We ran r²SCAN+rVV10 on Tl2Sn2H5Br (P4/mmm, no. 123) (under an applied pressure of 1 GPa) (remark: doubtful) and found that its average DOS within approximately ±0.2 eV of the Fermi level is 0.085 states/eV per atom.
When Ag3Cu3Sn2 (Pmm2, no. 25) is calculated with GGA-PBEsol (remark: doubtful: the k-mesh, or the interpolation on it, may be too coarse), the average DOS within approximately ±0.2 eV of the Fermi level is 0.265 states/eV per atom.